Ru2Si (Pnma): calculated and measured properties

### Density
| source | value | notes |
|---|---|---|
| PBEsol | 9.906 g/cm³ | calculated |
| LDA | 10.09 g/cm³ | calculated |
| optB86b-vdW | 9.73 g/cm³ | calculated |
| r2SCAN | 9.81 g/cm³ | calculated |
| measured | 9.75 g/cm³ | orthorhombic |
| measured | 9.749 g/cm³ | X-ray |